RPBE//rev-vdW-DF2 gives the reaction Rh(Me-amd)(CO)2* → Rh(CO)2* + Me-amd* on Rh(111) precovered with 11.4 Al per nm² (1.57 nm² cell, Me-amd: N,N'-dimethylacetamidinate) (remark: the layer has a lower arrangement that the search missed; the surface itself rearranges; the search may have missed a lower arrangement of the layer; no saddle, as the path falls straight to the products; the top lies below the separated reactants or products) an E_a,app along the proposed path (gas-phase reactant as reference) of -2.16 eV.
RPBE gives an O-Hf3 dangling bond near the amorphous-HfO2/monolayer-WS2 heterointerface (1.8 Å into the amorphous HfO2 from interface 1, total charge 0, reaction: O-H + H′2 → O-H′ + HH′) (remark: one path at one site in one model; an end point may not be fully relaxed; not checked against measurements) an E_rel of the initial state (ref. charge-neutral passivated site alone and free H2) of 0.43 eV.
r2SCAN meta-GGA gives an O atom (neighbours In at 2.03 Å (which has 4 O), Zn at 2.07 Å (5 O), In at 2.08 Å (5 O); 2.81 Å from the defect) at an O vacancy (charge 0; the missing O was bonded to 4 In; nearest metals In at 2.0 Å, In at 2.1 Å, In at 2.5 Å, In at 2.7 Å and Ga at 3.4 Å) in amorphous oxide with a metal composition of In:Ga:Zn = 4:1:1 (remark: such values missed their lab check; a learned potential made the glass) a C_Q (e²qQ/h) of ¹⁷O of 5.97 MHz and an EFG asymmetry parameter η of 0.49.
RPBE on rescaled r2SCAN geometries gives an added chlorine atom in amorphous Ta50N32O18 (in one cell, at the most stable site, with nearby atoms Ta 2.56, Ta 2.58, O 2.78, O 2.90, O 2.91, Ta 3.13 Å away, without zero-point energy) (remark: not checked against measurements; a most stable site has a host atom moved to another place, and a lower one may have been missed; a learned potential made the glass) an energy of solution per solute atom at the most favorable site with respect to gas-phase Cl2 of -1.13 eV.
optB88-vdW//rev-vdW-DF2 gives the reaction AlI3* → AlI2* + I* on Al-terminated θ-CuAl2(001) precovered with 8.2 Cl per nm² (1.46 nm² cell) (remark: the same calculation in rev-vdW-DF2 missed its lab check on clean surfaces' barriers; the surface itself rearranges; the layer rearranges into a higher form than its reference, and a lower one may exist; it binds differently on the clean surface; the clean surface's value is doubtful) a change in transition-state energy from the clean surface, with both energies relative to the gas of 1.85 eV.
ωB97M-V//ωB97X-D3(BJ) predicts that the gas-phase ion-pair formation e⁻ + Te(OiPr)2 → Te(OiPr)⁻ + OiPr⁺ (rearranged) + e⁻ (remark: not checked against measurements) has a thermochemical threshold E_th(0 K) of 6.11 eV.
HSE06 on r2SCAN+rVV10 geometries gives a bilayer of α-In2Se3-type In2S3 (fourfold side up) on α-In2Se3-type In2S3 (fourfold side down) in AbBcA BaCcB stacking (under a vertical pressure of 2 GPa, sites lettered from the bottom, anions in capitals) (remark: not checked against measurements; a layer's own planes slip at some shifts, so it may keep its form only by symmetry) an average electrostatic potential at the top-layer atoms relative to the bottom-layer atoms of -9.4 mV.
HSE06 hybrid DFT predicts that Zr on the Ga site (Zr(Ga)) in gallium arsenide (lowest formation energy configuration for each q) has a change in defect formation energy at -1.5% volumetric strain under hydrostatic deformation, charge state 0 of 95 meV, a change in defect formation energy at +1.5% volumetric strain under hydrostatic deformation, charge state 0 of -91 meV, a strain-induced change in formation energy of the defect in charge state 0, most favourable orientation, (001) biaxial strain of -2% of 70 meV, a strain-induced change in formation energy of the defect in charge state 0, most favourable orientation, (001) biaxial strain of +2% of -198 meV, an E_form(ε = -1%) − E_form(ε = 0), uniaxial σ ∥ [110], q = 0, lowest-energy orientation of 18 meV and an E_form(ε = +1%) − E_form(ε = 0), uniaxial σ ∥ [110], q = 0, lowest-energy orientation of -45 meV.
harmonic transition-state theory on rev-vdW-DF2 predicts that the reaction Al(N(CH3)2)2Br* → Al(N(CH3)2)Br* + N(CH3)2* on Al-terminated D023-ZrAl3(110) (remark: this method missed its lab check on barriers) has a log10 of the forward rate constant in s⁻¹ at 200 °C of 6.4, a log10 of the forward rate constant in s⁻¹ at 300 °C of 7.6, a log10 of the forward rate constant in s⁻¹ at 400 °C of 8.5, a log10 of the reverse rate constant in s⁻¹ at 300 °C, per site at unit coverages of 3.8 and a log10 of the reactive uptake coefficient per gas-surface collision at T = 300 °C of 0.0.
r2SCAN+rVV10 predicts that the reaction O-AlMe2* + H2O → O-AlMe(OH)* + CH4 (co-reactant's ligand exchange; following O-H* + AlMe3 → O-AlMe2* + CH4; the grafted Al is bonded to one O and one OH of the surface) on hydroxylated m-HfO2(-111) (2.3 terminal OH nm⁻², 2.3 bridging OH nm⁻²) (A_cell = 1.31 nm²) has an energy of the slab's highest occupied state with respect to vacuum after reaction and desorption of any gaseous byproduct of -6.84 eV, an E_LUMO of the reacted slab vs. vacuum (any gas-phase product removed) of -2.01 eV and a post-step minus pre-step surface dipole moment per cell (outward positive, any released gas excluded) of 0.14 e Å.
LAK on r2SCAN geometries gives a Zn atom (bonded to 5 O at 1.95 to 2.26 Å) in amorphous oxide with a metal composition of In:Ga:Zn = 1:3:2 (pristine, quenched model 6) (remark: such values missed their lab check; a learned potential made the glass) a ⁶⁷Zn quadrupole coupling constant (C_Q) of 20.9 MHz.
ωB97X-D3(BJ) gives the pre-reactive complex for gas-phase ligand exchange between InCl3 and SiH(CH3)3 to form InHCl2 and SiCl(CH3)3 (spin singlet) a Si–Cl distance (bond formed in the reaction) of 3.83 angstrom and a Mayer bond index of the Si-Cl bond that the reaction creates of 0.02.
r2SCAN+rVV10 gives the band of the O-H stretch of hydrogen-bonded OH bonded to Ti (the higher in wavenumber of 2 such; one mode per cell) on anatase TiO2(001) surface carrying 4.7 terminal OH groups per nm² (1.3 nm² per periodic cell) (remark: such values missed their lab check in r2SCAN+rVV10; the real surface's full reconstruction is left out) a harm. freq. of 3074 cm⁻¹ and a harmonic band position after H → D exchange of 2244 cm⁻¹.
r2SCAN+rVV10 gives a W atom (in C12H30N4W; bonded to 4 N, and to N of the surface) of reacted W(NtBu)2(NMe2)2 (split into C10H24N3W (on N and Ta) and C2H6N (on Ta)) on bare cubic TaN(100), distorted (coverage 0.65 per nm²) (remark: the thin slab distorts; the surface is metastable, as it has a lower form; other products may be lower) a shortest W-N bond distance of 1.98 angstrom, a longest W–N bond of 2.54 angstrom, a W–N bond length to the surface of 2.22 angstrom and a Δz above the uppermost heavy atom of the adsorbate-free surface of 1.6 angstrom.
RPBE//rev-vdW-DF2 predicts that the dissociation of adsorbed SiH2Cl2 into adsorbed SiH2Cl and Cl on the Co/Si-terminated CoSi2(110) surface (remark: it probably has a faster way to split; the reactant is unbound in this method, so this means little) has a transition-state energy relative to the adsorbed reactant of 0.73 eV.
HSE06 hybrid DFT predicts that Hf on Si's site next to a vacancy of N in β-Si3N4 (space group P63/m) (on the N site with 3 Si neighbours at a mean 1.73 Å, net spin 0 μB at charge -1 and 1 μB at charge -2, in a metastable form at charge -2) (remark: such values missed their lab check) has a free-to-bound emission linewidth at 0 K (hole capture in charge state -2) of 0.51 eV.